Relaxed structures from a DFT study of Be on B's site next to Si on B's site in BN (F-43m)

They can include metastable forms, forms that only their symmetry keeps from distorting, and reference structures, such as a clean host or a free molecule. Many lattices were held, and may come from another functional. Learned potentials proposed many of the starting structures, and made any amorphous part.

A supercell with the defect (106 B, 1 Be, 108 N and 1 Si atoms), relaxed in r2SCAN:
216
Lattice="0 10.8294 0 -10.8294 0 0 0 0 10.8294" pbc="T T T"
N -9.925 0.901 0.9
N -6.319 0.902 0.901
N -2.708 0.898 0.897
N -8.121 2.705 0.901
N -4.514 2.704 0.9
N -0.9 2.692 0.887
N -9.912 4.511 0.887
N -6.32 4.511 0.9
N -2.709 4.51 0.897
N -8.123 6.319 0.897
N -4.528 6.319 0.887
N -0.9 6.32 0.897
N -9.925 8.125 0.901
N -6.322 8.127 0.896
N -2.708 8.138 0.887
N -8.123 9.929 0.9
N -4.515 9.932 0.896
N -0.9 9.929 0.9
B -9.022 0.001 1.803
B -5.418 0.002 1.802
B -1.805 -0.001 1.802
B -10.825 1.795 1.8
B -7.218 1.804 1.804
B -3.613 1.794 1.796
B -9.014 3.607 1.801
B -5.419 3.608 1.803
B -1.807 3.571 1.767
B -10.792 5.415 1.767
B -7.222 5.418 1.8
B -3.649 5.413 1.771
B -9.018 7.226 1.799
B -5.429 7.228 1.797
B -1.806 7.256 1.77
B -10.825 9.032 1.8
B -7.221 9.029 1.801
B -3.618 9.039 1.797
N -0.831 4.45 2.635
N -2.776 6.386 2.639
N -8.12 0.901 2.706
N -4.515 0.899 2.704
N -0.899 0.898 2.704
N -9.912 2.692 2.704
N -6.319 2.706 2.707
N -2.708 2.687 2.692
N -8.122 4.512 2.706
N -4.515 4.511 2.704
N -9.922 6.32 2.705
N -6.332 6.321 2.692
N -8.123 8.127 2.703
N -0.901 8.127 2.706
N -4.53 8.152 2.691
N -9.925 9.929 2.705
N -6.324 9.934 2.703
N -2.708 9.929 2.705
B -10.826 -0.001 3.61
B -7.22 0.002 3.609
B -3.613 0 3.609
B -9.014 1.796 3.61
B -5.422 1.798 3.613
B -1.802 1.793 3.607
B -10.792 3.571 3.611
B -7.215 3.611 3.613
B -3.634 3.566 3.611
B -9.016 5.415 3.61
B -5.42 5.435 3.611
Si -1.818 5.407 3.623
B -7.221 7.225 3.606
B -10.795 7.256 3.611
B -3.671 7.262 3.611
B -9.016 9.035 3.609
B -5.428 9.038 3.606
B -1.809 9.031 3.613
N -9.922 0.898 4.513
N -6.323 0.898 4.512
N -2.707 0.899 4.512
N -8.121 2.705 4.513
N -4.528 2.686 4.514
N -0.888 2.687 4.513
N -2.733 4.38 4.538
N -9.921 4.51 4.514
N -6.319 4.513 4.514
N -8.122 6.319 4.511
N -4.562 6.371 4.46
N -9.911 8.138 4.513
N -6.332 8.138 4.509
N -2.71 8.132 4.515
N -8.122 9.933 4.512
N -4.516 9.931 4.512
N -0.9 9.929 4.513
N -0.834 6.386 4.581
B -9.021 0.001 5.417
B -5.418 0 5.416
B -1.805 0 5.418
B -10.821 1.794 5.418
B -7.222 1.8 5.42
B -3.615 1.797 5.42
B -9.016 3.605 5.42
B -5.422 3.606 5.439
B -1.806 3.566 5.439
B -7.214 5.415 5.417
B -9.013 7.224 5.419
B -5.418 7.223 5.4
B -10.821 9.039 5.422
B -7.221 9.029 5.413
B -3.615 9.029 5.42
B -10.795 5.413 5.454
Be -3.651 5.422 5.455
B -1.807 7.262 5.476
N -8.125 0.899 6.319
N -4.516 0.898 6.32
N -0.9 0.899 6.32
N -9.925 2.704 6.319
N -6.333 2.691 6.322
N -2.709 2.686 6.333
N -8.121 4.51 6.32
N -0.899 4.511 6.32
N -9.911 6.319 6.333
N -6.319 6.316 6.316
N -8.12 8.125 6.319
N -4.512 8.126 6.316
N -0.886 8.152 6.335
N -9.921 9.932 6.32
N -6.319 9.928 6.318
N -2.707 9.931 6.321
N -4.573 4.456 6.378
N -2.655 6.371 6.367
B -10.827 0.002 7.223
B -3.612 -0.001 7.222
B -9.023 1.803 7.222
B -5.42 1.8 7.224
B -1.808 1.798 7.227
B -10.828 3.608 7.224
B -7.221 3.605 7.225
B -3.634 3.606 7.227
B -9.014 5.414 7.229
B -5.42 5.393 7.224
B -1.806 5.435 7.225
B -10.822 7.228 7.234
B -7.214 7.217 7.218
B -3.595 7.223 7.223
B -9.02 9.027 7.221
B -5.413 9.022 7.217
B -1.801 9.038 7.233
B -7.219 10.828 7.221
N -9.926 0.902 8.124
N -6.321 0.898 8.125
N -2.708 0.898 8.127
N -8.125 2.704 8.125
N -4.517 2.691 8.138
N -0.902 2.706 8.124
N -9.924 4.511 8.125
N -6.333 4.508 8.138
N -2.709 4.514 8.123
N -8.119 6.317 8.126
N -4.512 6.316 8.123
N -0.888 6.321 8.136
N -9.921 8.127 8.127
N -6.316 8.122 8.121
N -2.705 8.138 8.137
N -8.121 9.927 8.123
N -4.513 9.928 8.123
N -0.899 9.934 8.128
B -9.023 0 9.024
B -1.805 0.002 9.025
B -7.221 1.803 9.025
B -3.615 1.8 9.027
B 0.001 1.804 9.023
B -9.023 3.608 9.024
B -5.42 3.605 9.026
B -1.809 3.612 9.019
B -10.824 5.418 9.026
B -7.221 5.412 9.026
B -3.612 5.415 9.018
B -9.019 7.222 9.024
B -5.413 7.217 9.018
B -1.802 7.226 9.026
B -10.826 9.029 9.026
B -7.217 9.024 9.022
B -3.609 9.029 9.026
B -5.416 10.828 9.024
N -8.123 0.901 9.927
N -4.514 0.899 9.929
N -0.901 0.901 9.924
N -9.926 2.705 9.926
N -6.321 2.704 9.93
N -2.709 2.705 9.925
N -8.122 4.511 9.927
N -4.515 4.51 9.926
N -0.901 4.512 9.927
N -9.922 6.319 9.928
N -6.321 6.318 9.924
N -2.707 6.319 9.927
N -8.121 8.124 9.926
N -4.514 8.125 9.925
N -0.898 8.127 9.928
N -9.925 9.929 9.927
N -6.318 9.927 9.926
N -2.707 9.933 9.927
B -10.827 0.001 10.826
B -7.22 0 10.827
B -3.612 0.001 10.826
B -9.023 1.804 10.827
B -5.417 1.803 10.828
B -1.806 1.796 10.819
B -10.826 3.607 10.819
B -7.22 3.608 10.828
B -3.616 3.605 10.821
B -9.015 5.416 10.82
B -5.424 5.414 10.819
B -1.805 5.415 10.82
B -10.823 7.226 10.823
B -7.22 7.222 10.824
B -3.614 7.224 10.818
B -9.022 9.027 10.826
B -5.417 9.027 10.825
B -1.804 9.035 10.821
